AlSbO3 (R-3, #148) / diffusion Monte Carlo on cohesion (with LDA's fixed nodes) / atomisation energy per atom calculated with diffusion QMC: 5.29 eV per atom
P4S6 (P21/m) / DD-r2SCANH / difference between the lowest direct and fundamental band gaps (E_dir − Eg) in DD-r2SCANH: 0.14 eV
discandium carbide (P-3m1, #164) / DFT-r2SCAN / V/N: 18.0 Å^3/atom
Ni2In-type rubidium sulphide (P63/mmc, #194), (0001) face / DFT-r2SCAN (remark: may be polar) / surface formation energy: 0.44 J m⁻²
Fe5Al8 (I-43m) / DFT-r2SCAN (remark: not an altermagnet) / current spin polarization along the optimal direction: 0.00 % / maximal altermagnetic spin-splitting energy: 0.00 eV / mean altermagnetic band splitting: 0.000 eV
PbSnS2 (Pmc21) / DFT-HSE06 / calculated E_gap: 1.18 eV [expt.: PbSnS2 (Pnma): optical gap = 1.05 eV]
Ba4BiInO8 (Cmmm, #65), (010) face / DFT-r2SCAN / ionization energy: 3.71 eV
thallic sulfide (Cc, #9) / GW (G0W0@r2SCAN) / calculated E_gap: 1.99 eV
ScNi3Ge2 (P63/mmc, #194) / DFT-r2SCAN / G-modulus: 41 GPa / Young's modulus: 113 GPa
Ga2Al4O9 (C2/m, #12) / DFT-HSE06 / calculated min. direct gap: 5.63 eV / calculated electronic band gap Eg with SOC included: 5.53 eV
Mn8Al (Fmmm, #69) / DFT-r2SCAN / B0: 82 GPa
antiperovskite Ca3SnO (Pm-3m, #221) / r2SCAN+rVV10 / formation energy per atom: -1.85 eV per atom